DFT results

| Compound | Symmetry | Case | Functional | Mean transverse strain [%] |
|---|---|---|---|---|
| trigonal ordered Ge0.25Si0.75 | No. 156 | uniaxially strained by +0.8% along [0001] | DFT (PBE) | -0.106 |
| tetragonal RuFe2Ni | No. 123 | uniaxially strained by +1% along [001] | DFT (PBEsol) | -0.335 |